First-principles data

Os2TbSi2 (I4/mmm)
functional: r²SCAN
L* value: 67
a* coordinate in CIELAB color space: 2
CIE 1976 b* coordinate: 1
CIE 1976 a,b chroma: 2

Li5Pt2Si (P-4m2)
functional: r²SCAN
interband ε_2 at 3 eV: 9.1
interband ε_2 at 5 eV: 3.6